Within DFT-r2SCAN, K2GdCuMo2O10 (P-1, #2) is found to have a volume of 15.3 Å³ per atom. Within r2SCAN+rVV10, K2AgAsBr6 (Fm-3m) is found to have a volume of 31.0 Å³ per atom. Within r2SCAN+rVV10, Cs2NaAlAs2 (Ibam, #72) is found to have a volume of 30.4 Å³ per atom. ZnMnF6 (R-3, #148) was studied in DFT-PBE, where its volume equals 12.8 Å³ per atom.